Simulation summary

BaPtAs (space group P213), (001) surface, 10.1 Å film / BLYP / average DOS within approximately ±0.2 eV of the Fermi level: 0.422 states/eV per atom
Ga2IrLi, film, in (110) orientation,, roughly 8 Å in thickness, outermost Li sites occupied by Cd / rev-vdW-DF2 / average DOS within approximately ±0.2 eV of the Fermi level: 0.432 states/eV per atom
hexagonal W2TaN3 (space group P-62m) / DFT (PBE) (remark: doubtful) / average DOS within approximately ±0.2 eV of the Fermi level: 0.460 states/eV per atom
(110) tetragonal RuNi surface (space group P4/mmm), film 9.0 angstroms in thickness / r2SCAN meta-GGA / average DOS within approximately ±0.2 eV of the Fermi level: 1.425 states/eV per atom